crystal & case & functional & remark & +1/0 trap level above the valence band edge of amorphous Si$_{3}$N$_{4}$ [eV] \\
\hline
O vacancy near the SiO$_{2}$/Si$_{3}$N$_{4}$ interface & within a-Si$_{3}$N$_{4}$, 0.4 Å beyond interface 2, first shell of 2 Si & TASK & one site in one model; one charge is only metastable; the glass itself may hold the carrier; the same calculation in HSE06 missed its lab check & -0.50 \\